Calculated properties

MACE-MPA-0 (machine-learned potential) gives B2 MgSc an E_form of -0.04 eV/atom.

WC gives Y2ScAlO6 (P-6m2) (remark: doubtful: it includes the strain energy of another functional's geometry) an E_form of -3.57 eV/atom.

DFT-LDA gives Ba2SrHfTi2O9 (Cmmm) (remark: doubtful: it includes the strain energy of another functional's geometry) an E_form of -3.54 eV/atom.

DFT-LDA predicts that an ultrathin sheet of NbSTe (R3m) (1 layer) (remark: doubtful: it includes the strain energy of another functional's geometry) has an E_form of -0.72 eV/atom.

r²SCAN gives Zn3CdS2SeTe (Cm) an E_form of -0.75 eV/atom.

GGA-PBE gives RuIr (R-3m) an E_form of 0.01 eV/atom.

MACE-MPA-0 (machine-learned potential) gives a sheet of Sc3BiS2Se2Te2 an E_form of -1.28 eV/atom.

r²SCAN gives HfPtS2Se2 (Pm) (remark: doubtful: it includes the strain energy of another functional's geometry) an E_form of -0.99 eV/atom.

optB86b-vdW gives an ultrathin sheet of W2Mo2Se6TeS (remark: doubtful: it includes the strain energy of another functional's geometry) an E_form of -0.53 eV/atom.

GGA-PBE gives HfNi2GaAs (I4mm) an E_form of -0.45 eV/atom.

GGA-PBE predicts that ordered Sn0.5Ge0.5O2 (Cmmm) (remark: doubtful: it includes the strain energy of another functional's geometry) has an E_form of -1.57 eV/atom.

r2SCAN+D4 predicts that NaGa3 (Fm-3m) has an E_form of 0.04 eV/atom.

SevenNet-l3i5 (machine-learned potential) predicts that Mg2CdZnO4 (P3m1) has an E_form of -1.89 eV/atom.

PW91 predicts that BiP (R3m) (remark: doubtful: it includes the strain energy of another functional's geometry) has an E_form of 0.08 eV/atom.

GGA-PBE gives Ga4Al3InO12 (R3) an E_form of -2.16 eV/atom.

Experimentally, ZrN (B1, Fm-3m) has a formation enthalpy of -368.4 kJ/mol, or -1.909 eV/atom. rVV10 gives zirconium mononitride (ZrN) (P6_3/mmc) (remark: doubtful: it includes the strain energy of another functional's geometry) an E_form of -1.73 eV/atom.

PET-MAD-S 1.6 (machine-learned potential) predicts that hexagonal cesium magnesium trichloride has an E_form of -2.29 eV/atom.

GGA-PBEsol predicts that Ge3Si5C5Sn3 (Pm) has an E_form of 0.43 eV/atom.

TPSS gives monoclinic InGaO3 (C2/m) an E_form of -1.69 eV/atom.

When AlP (F-43m) is measured, the formation enthalpy is -160 kJ/mol. GGA-PBEsol gives zinc-blende aluminium phosphide (remark: doubtful: it includes the strain energy of another functional's geometry) an E_form of -0.57 eV/atom.

MACE-MPA-0 (machine-learned potential) gives an ultrathin sheet of InSbTe3 (R3m) (1 layer) (remark: doubtful: it includes the strain energy of another functional's geometry) an E_form of -0.21 eV/atom.

GGA-PBE gives ordered PdGe0.5Si0.5 (P2_1) (remark: doubtful: it includes the strain energy of another functional's geometry) an E_form of -0.35 eV/atom.

PBE+D3(BJ) gives Sb2SeTe2 (R3m) an E_form of -0.18 eV/atom.

PET-OMat-S (machine-learned potential) predicts that Co3Pt2Ni2 (I4/mmm) has an E_form of -0.03 eV/atom.

SevenNet-l3i5 (machine-learned potential) gives an ultrathin sheet of ordered In0.5Ga0.5Se (Cm) (1 layer) (remark: doubtful: it includes the strain energy of another functional's geometry) an E_form of -0.52 eV/atom.

GGA-PBE gives FeCoPtNi9 (P3m1) an E_form of -0.04 eV/atom.

GGA-PBEsol gives PtPd2NiSiGe3 (Pm) an E_form of -0.50 eV/atom.

revPBE+D3(BJ) predicts that BiSb3Se3Te3 (Pm) (remark: doubtful: it includes the strain energy of another functional's geometry) has an E_form of -0.21 eV/atom.

PET-OMat-S (machine-learned potential) predicts that Mn3Pt (P63/mmc) has an E_form of -0.21 eV/atom.

revPBE predicts that In3AsP2 (P4mm) (remark: doubtful: it includes the strain energy of another functional's geometry) has an E_form of -0.01 eV/atom.

GGA-PBE predicts that Sc4AlRu3 (Im-3m) has an E_form of -0.50 eV/atom.

DFT-LDA gives chalcopyrite CuBSe2 (I-42d) an E_form of -0.14 eV/atom.